Simulation summary

At the PBEsol level, tetragonal Bi2NiRuTi2 (space group I-42d, tetragonal) shows a lowest optical phonon frequency at Γ (imaginary shown as negative) of 68.91 cm^-1.

At the r2SCAN level, tetragonal Co4TaSc3 (space group P4/mmm, tetragonal) shows an a-axis length of 3.074 angstrom, a c lattice constant of 12.59 angstrom, a theoretical density of 7.703 g cm⁻³ and a mean nearest-neighbour distance of 2.633 angstrom.

At the HSE06 level, EuGe2-type barium silicide (uniaxially strained by -0.8% along [11-20]) shows a calculated energy band gap of 0.00 eV. As measured, unstrained BaSi2 (orthorhombic) has a band gap of 1.3 eV (polycrystal, resistivity vs temperature).

At the BEEF-vdW level, monoclinic Ni5Ge (space group C2/m, monoclinic) (+2% biaxial strain parallel to (100)) shows a calculated energy band gap of 0.00 eV.

At the HSE06 level, Sr2AsF (space group R-3m) (remark: doubtful) shows a hole effective mass (harmonic mean over directions) of 0.658 m_0.

At the HSE06 level, monoclinic Zn4BeMgS6 (space group Cm, monoclinic) shows a mean Zn-site bond distance (CN = 4) of 2.352 angstrom.

According to r2SCAN, orthorhombic Cu2GeSSe2 (space group Cmc21, orthorhombic) (sheared by +1.12% between the [100] and [010] axes) has a calculated Eg^dir of 0.306 eV.

At the revTPSS level, LuCrB4 (space group Cmmm) shows a mean density of states in a window of roughly ±0.4 eV centred on EF of 0.215 states/eV per atom.

At the PBEsol level, monoclinic Tl4Hg2SeS (space group P2/m, monoclinic) (remark: without LO-TO splitting) shows a highest-frequency Γ mode without LO–TO splitting of 162 cm^-1.

According to WC, tetragonal SnTiBa2O6 (space group P4/mmm, tetragonal) (remark: doubtful) has a hole effective mass (harmonic mean over directions) of 1.074 m_0.

According to LDA, Mg4ZnSeTe4 (space group Cm) (+0.75% biaxial strain in the (001) plane) has a conduction-band effective mass of 0.15 m_0.

At the PBEsol level, triclinic Ni2Pt3 (space group P-1, triclinic) (NM calculation) shows a mean density of states in a window of roughly ±0.2 eV centred on EF of 2.132 states/eV per atom and a total energy relative to the FM-initialised calculation of 31.12 meV per Ni atom.

According to HSE06, monoclinic Zn2Mg2S2TeSe (space group Pm, monoclinic) has a mean Zn-site bond distance (CN = 4) of 2.483 angstrom.

At the TM level, hexagonal Bi2NiHf6 (space group P-62m, hexagonal) (remark: doubtful: it includes the strain energy of another functional's geometry) shows a heat of formation of -0.33 eV/atom.

According to r2SCAN, orthorhombic PdCo3Pt (space group Imm2, orthorhombic) (fixed FeCo3Pd cell) has a mean density of states in a window of roughly ±0.2 eV centred on EF of 0.816 states/eV per atom, a degree of spin polarisation around EF of -68.99 % and a largest atomic spin magnetic moment of 1.986 μ_B.

According to PET-OMat-S (machine-learned potential), rhombohedral AlZn3ScO6 (space group R3m, rhombohedral) has a volume of 11.6 Å³/atom.

According to PBEsol, tetragonal rutile tin(IV) oxide has a lowest optical phonon frequency at Γ (imaginary shown as negative) of 103.0 cm^-1.

At the EAM (force field) level, FeCo3Ni (space group P21/m) shows a bulk modulus K of 165 GPa.

According to PBEsol, tetragonal PdMnN2 (space group I-42d, tetragonal) (uniaxially strained by -2.4% along [100]) has a volume of 10.8 Å³/atom.

At the PBEsol level, monoclinic Zn2HgMgS3Se (space group Cm, monoclinic) shows a heat of formation of -0.77 eV/atom.

According to PBEsol+DMFT, triclinic sodium manganese(III) oxide (space group P-1, triclinic) has a calculated energy band gap of 2.59 eV.

According to PBEsol, orthorhombic Co4Zr3Ge4 (space group Immm, orthorhombic) has a volume of 14.6 Å³/atom.

According to optB88-vdW, tetragonal Sc4InN5 (space group I4/m, tetragonal) (-1.5% biaxial strain parallel to (001)) has a hole effective mass (harmonic mean over directions) of 0.459 m_0.

According to HSE06, tetragonal FePdCl4 (space group I-4, tetragonal) (parallel spins) has a largest atomic spin magnetic moment of 3.562 μ_B.